DFT results

| formula | symmetry | case | theory | remark | result | observed |
|---|---|---|---|---|---|---|
| H2O4U | Cmce, #64 | - | r2SCAN+D3(BJ) | - | theoretical band gap Eg 2.18 eV | - |
| C3H6MoN2O6 | P21/m, #11 | 4.5 GPa | r2SCAN+rVV10 | doubtful | effective mass of electrons 9.10 mₑ | - |
| cinnabar-type HgTe | - | uniaxially strained by -2.4% along [0001] | HSE06 hybrid DFT | - | strong optical absorption onset E_onset at 10 μm⁻¹ 2.357 eV; optical reflectivity at a wavelength of 589 nm 35.95 %; RI at 589 nm 3.987; imaginary refractive index (589 nm) 0.167; RI at 193 nm 1.075; imaginary refractive index (193 nm) 1.696 | unstrained HgTe (F-43m): refractive index 3.7 |
| TiNb6Ge | Amm2 | - | r2SCAN meta-GGA | - | crystallographic density Dx 8.033 g cm⁻³; mean nearest-neighbor separation 2.821 angstrom; a-axis length 3.398 angstrom; b-axis length 9.059 angstrom; cell parameter along the c axis 9.106 angstrom; ⟨d⟩ from the Ge site to its 14 NNs 3.016 angstrom | - |